Calculated properties

L12 Pd3Au by r2SCAN meta-GGA → lattice constant a 3.962 Å, density 13.78 g/cm3, average nearest-neighbor distance 2.802 Å, shortest Au nearest-neighbor distance 2.802 Å
anti-NiAs-type niobium nitride, +0.75% strain applied along the [1-100] axis by r2SCAN meta-GGA → lattice constant a 2.985 Å, c lattice constant 5.573 Å, density 8.298 g/cm3, average nearest-neighbor distance 2.211 Å, d_min(N–first shell) 2.211 Å, first-shell N bond distance (max.) 2.217 Å [experiment: unstrained NbN (B1 (NaCl), Fm-3m): density 8.43 g/cm³; unstrained NbN (δ (NbN II), hexagonal, P63/mmc): a = 2.968, c = 5.535 Å (X-ray powder diffraction)]
Au3InSnBi (R3) by r2SCAN meta-GGA → lattice constant a 6.583 Å, c lattice constant 11.20 Å, density 12.25 g/cm3, average nearest-neighbor distance 2.867 Å, d_min(In–first shell) 2.863 Å, first-shell In bond distance (max.) 3.170 Å
wurtzite CdS (P63mc), +0.5% uniaxial strain along [1-100] by r2SCAN meta-GGA → lattice constant a 4.181 Å, c lattice constant 6.764 Å, density 4.703 g/cm3, average nearest-neighbor distance 2.548 Å, d_min(Cd–first shell) 2.548 Å, first-shell Cd bond distance (max.) 2.553 Å [experiment: unstrained CdS (P63mc): density 4.82 g/cm³ (300 K); unstrained CdS (wurtzite, P63mc): a = 4.14, c = 6.72 Å (298 K)]